First-principles data

Crystal, Case, Method, Remark, Result
HCOOH* → HCO* + OH* on the Rh(211) surface with 1.7 (Cp) nm⁻² preadsorbed, 1.78 nm² cell, RPBE//rev-vdW-DF2, the search may have missed a lower arrangement of the layer, activation barrier from the adsorbed reactant 0.73 eV; reverse activation barrier from the separately adsorbed products 1.29 eV
HCHO* → HCO* + H* on Ru(0001) at a DMBD precoverage of 1.3 nm⁻², "1.59 nm² cell, dmbd: 2,3-dimethylbutadiene", optB88-vdW//rev-vdW-DF2, the same calculation in rev-vdW-DF2 missed its lab check on clean surfaces' barriers, activation barrier from the adsorbed reactant 0.24 eV
reaction Ir(EtCp)(cod)* → Ir(cyclo[CH2CH2CHCHCH2CHCHCH])(EtCp)* + H* on Ir(100), "cod: 1,5-cyclooctadiene", optB88-vdW//rev-vdW-DF2, the same calculation in rev-vdW-DF2 missed its lab check, activation barrier from the adsorbed reactant 0.57 eV; energy of the transition state relative to the gas-phase reactant -1.27 eV